Computed values

K3Ag3Sb2 in R-3m, #166, Ge replacing Sb, 1 of 8 replaced
functional: rMS-RPBEl
net spin moment of the cell: 1 μB
largest spin moment on one atom: 0.207 μB

kyanite (Al2SiO5) in P-1, #2, Au replacing Al (site 4 of 4), 1 of 8 replaced
functional: DFT (PBEsol)
remark: doubtful: the moment doesn't fit the electron count, so bands are partly filled on this k-mesh
net spin moment of the cell: 1.5 μB
largest spin moment on one atom: 0.683 μB

SnGe6STe6 in Cm, #8, neutral Te vacancy defect (site 5 of 6), 42-atom simulation cell
functional: optPBE-vdW
net spin moment of the cell: 0.000 μB
largest spin moment on one atom: 0.000 μB

hexagonal BTO in P63/mmc, #194, vanadium replacing Ti (site 1 of 2), 1 of 6 replaced
functional: DFT (PBEsol)
net spin moment of the cell: 1 μB
largest spin moment on one atom: 0.704 μB

V3FeGaSe8 in R3m, neutral Se vacancy (next to 3 V), 26-atom cell
functional: hybrid DFT (HSE06)
net spin moment of the cell: 14 μB
largest spin moment on one atom: 3.343 μB

wurtzite-derived Mg2PN3, Se replacing N (next to 2 P), 1 of 18 replaced
functional: DFT (r2SCAN)
net spin moment of the cell: 1 μB
largest spin moment on one atom: 0.096 μB

Zr3Mn8Ga in P3m1, #156, neutral Mn vacancy defect (next to 6 Mn), 36-atom simulation cell
functional: DFT (r2SCAN)
remark: doubtful: the cells may be in different spin or electronic states, so their differences needn't come from the stated change
net spin moment of the cell: 31.74 μB
largest spin moment on one atom: 2.061 μB

Sr3Al2MoO9 in P-3m1, N substituting for O (next to 1 Al and 1 Mo), 3.7% N
functional: DFT (PBEsol)
remark: doubtful: the moment doesn't fit the electron count, so bands are partly filled on this k-mesh
net spin moment of the cell: 0.855 μB
largest spin moment on one atom: 0.080 μB